First-principles data

At the RPBE level, NaBa$_{4}$Sb$_{3}$O$_{12}$ (space group Im$\bar{3}$m) shows a lattice parameter a of 8.495 angstrom. In the lab, NaBa4Sb3O12 (Im-3m) shows a = 8.221 Å (cubic).